Computed values

1. Cs2Pb2Cl3I3 in Pmm2, orthorhombic, P = 1.5 GPa: PBE conduction-band effective mass 0.24 m0
2. ordered W0.75Mo0.25Te2 in P-6m2, hexagonal, ε = +2.4% along [11-20], all other strain components zero: PBEsol (remark: doubtful) conduction-band effective mass 0.82 m0
3. CdPbO2 in P4mm, tetragonal: r²SCAN+rVV10 conduction-band effective mass 0.35 m0
4. AgLi3H8N4 in I-4, +3% biaxial strain in the (001) plane: revTPSS conduction-band effective mass 0.50 m0
5. YScInN3 in P3m1, trigonal: LDA conduction-band effective mass 0.47 m0
6. BaPbZr2O6 in Pmm2, orthorhombic, ε = -3.6% along [100], all other strain components zero: PBE (remark: doubtful) conduction-band effective mass 0.70 m0
7. NaMgBO3 in C2/c, monoclinic, -1% axial strain in the [100] direction: PBE conduction-band effective mass 0.46 m0
8. wurtzite AlN in P63mc, hexagonal, ε = +2% along [0001], all other strain components zero: PBEsol conduction-band effective mass 0.29 m0
9. sinoite (Si2N2O), +2.4% axial strain in the [100] direction: PBEsol conduction-band effective mass 0.61 m0
10. Rb4SnO4 in P-1, triclinic, ε = +3% along [100], all other strain components zero: PBE conduction-band effective mass 0.40 m0
11. nitratine (NaNO3) in R-3c, +2.25% shear strain between [0001] and [11-20]: GLLB-SC conduction-band effective mass 4.45 m0
12. ordered W0.5Mo0.5O2 in Cm, monoclinic, P = 1 GPa: LDA (remark: doubtful) conduction-band effective mass 0.64 m0
13. In2BiSe4 in P4/nnc, tetragonal: LDA conduction-band effective mass 0.27 m0
14. LuSiGeNbO8 in I-4m2: r²SCAN conduction-band effective mass 2.55 m0
15. MgSn3O4 in P4mm: r²SCAN+rVV10 conduction-band effective mass 0.48 m0
16. Ga4Te2SeS in Pm: PBE conduction-band effective mass 0.33 m0